* SrRh3Ga2 in P6/mmm: r2SCAN bulk modulus 134 GPa
* CoPt$_3$ in No. 12, biaxial ε$_∥$ = +1.2%, (001) plane: PBEsol (remark: without LO-TO splitting) highest optical phonon frequency at Γ 210 cm-1
* ordered Fe$_3$Sn$_{0.5}$Ge$_{0.5}$ in No. 123: PBEsol mean atomic volume 12 Å³ per atom
* epsilon1-tricopper germanide, under uniaxial strain of -1% in the [001] direction: PBEsol min. optical phonon freq. at Γ (imag. as negative) 108.6 cm-1
* K2SrSnS4 in I-42m, -1.5% biaxial strain in the (001) plane: r2SCAN (remark: without LO-TO splitting) highest optical phonon frequency at Γ 333 cm-1
* Nb$_4$Ti$_3$Mo$_2$ in No. 164: r2SCAN (remark: without LO-TO splitting) highest optical phonon frequency at Γ 238 cm-1
* VCu3 in Fm-3m: r2SCAN+rVV10 mean atomic volume 12 Å³ per atom
* ordered Cd$_{0.75}$Hg$_{0.25}$Te in No. 160, +2.25% [1-100] uniaxial strain, lateral dimensions fixed: Stillinger-Weber (force field) min. optical phonon freq. at Γ (imag. as negative) 31.33 cm-1
* RhNaCs2F6 in Fm-3m: HSE06 calculated lowest direct bandgap 4.198 eV
* Al$_4$Sb$_3$N in No. 8: MVS average DOS within approximately ±0.4 eV of the Fermi level 0.151 states/eV per atom
* K3H2F in I4/mmm: PET-MAD-S 1.6 (machine-learned potential) mean atomic volume 21 Å³ per atom
* α-NSe: rVV10 calculated lowest direct bandgap 1.541 eV